| crystal | symmetry | system | method | remark | result |
|---|---|---|---|---|---|
| trigonal FeCa₂O₃ | P3̄m1, No. 164 | - | DFT (r2SCAN) | - | highest spin moment of any atom 3.615 Bohr magnetons |
| brannerite-type manganese metavanadate | - | - | DFT (r2SCAN) | - | highest spin moment of any atom 4.138 Bohr magnetons |
| orthorhombic VMgO₃ | Cmcm, No. 63 | -2% uniaxial strain along [001] | SCAN+rVV10 | - | highest spin moment of any atom 1.013 Bohr magnetons |
| monoclinic Ir₅Co₃Nb₄ | P2/m, No. 10 | - | DFT-PBEsol | doubtful | highest spin moment of any atom 0.702 Bohr magnetons |
| Cs2MoOF5 | I4mm | -3.6% biaxial strain in the (001) plane | PBEsol0 | - | highest spin moment of any atom 0.524 Bohr magnetons; E_strain 4.221 meV per atom; direction-averaged in-plane stress σip (positive for tension) -0.938 GPa |
| tetragonal GaCu₂AgO₄ | I4̄2m, No. 121 | - | DFT (r2SCAN) | - | highest spin moment of any atom 0.672 Bohr magnetons |
| Sc3VO4Br4 | Fmm2 | at 1.5 GPa | vdW-DF | - | highest spin moment of any atom 1.870 Bohr magnetons |
| rhombohedral FeFrF₆ | R3̄m, No. 166 | - | DFT (r2SCAN) | - | highest spin moment of any atom 2.412 Bohr magnetons |
| LaMnSbO6 | P312 | -3% biaxial strain in the (10-10) plane | PBEsol+SOC | - | highest spin moment of any atom 2.673 Bohr magnetons; largest single-atom μ_orb (magnitude) 0.022 Bohr magnetons |
| CsRbNiO2 | Cmcm | - | PBEsol+U | - | highest spin moment of any atom 1.453 Bohr magnetons |
| cubic FeLuSr₂O₆ | Fm3̄m, No. 225 | - | hybrid DFT (HSE06) | not the ground state | highest spin moment of any atom 2.740 Bohr magnetons |
| orthorhombic FeCu₂SiSe₄ | Fmm2, No. 42 | - | hybrid DFT (HSE06) | - | highest spin moment of any atom 3.457 Bohr magnetons |
| rhombohedral CsOsF₆ (cesium hexafluoroosmate(V)) | R3̄, No. 148 | +3% uniaxial strain along [1-100] | GAM | doubtful | highest spin moment of any atom 2.205 Bohr magnetons |
| rhombohedral AlCrBi₂O₆ | R3, No. 146 | on the lattice of Bi2CrGaO6 | B3PW91 | - | highest spin moment of any atom 2.829 Bohr magnetons |
| monoclinic CoCaS₂O₈ | C2/m, No. 12 | - | AM05 | - | highest spin moment of any atom 2.502 Bohr magnetons |
| triclinic AgTiF₆ | P1̄, No. 2 | +1.5% biaxial strain in the (001) plane | DFT (r2SCAN) | - | highest spin moment of any atom 0.649 Bohr magnetons |